Simulation summary

Sn3SiSeO7 (space group C2) was studied in MACE-MPA-0 (machine-learned potential) (remark: doubtful: the cell and its end members may not have kept one structure), where its mixing enthalpy with respect to C222 Sn3SiO8 and C222 Sn3SiSe8 equals 147.1 meV/atom.